DFT results

1. tetragonal ytterbium copper silicide (YbCu2Si2) in #139, (100) facet, t_film = 3.9 Å: DFT-PBEsol (remark: doubtful) density of states within about 0.2 eV of the Fermi level 1.712 states/eV per atom
2. Hg3SSe2 in Cmc21, (100) surface, 19.2 Å film: N12-SX electron affinity 4.86 eV
3. MoPt2Si2Ge, thin (010)-oriented layer, roughly 9 angstroms thick, using the ordered phase's crystallographic axes, outermost silicon atoms replaced by tin: DFT-PBEsol density of states within about 0.2 eV of the Fermi level 0.866 states/eV per atom
4. Sc2CuGa3 in P3m1, (11-20) surface, 6.3 Å film: PET-OMAD-S (machine-learned potential) surface energy 1.46 J/m²
5. monoclinic CsThS2F in #11: DFT-HSE06 volume 32.1 Å³ per atom
6. tetragonal Ti-Co-Al compound TiCo3Al2 in #123: PET-OMat-S (machine-learned potential) volume 12.2 Å³ per atom
7. tetragonal Ba-Pt-Ga compound BaPtGa3 in #107: r2SCAN+D3(BJ)+SOC computed band gap 0.00 eV
8. LaRuNiGa2 in P4/nmm, neutral Ga vacancy (4-fold site), 30-atom cell: BEEF-vdW density of states within about 0.4 eV of the Fermi level 0.671 states/eV per atom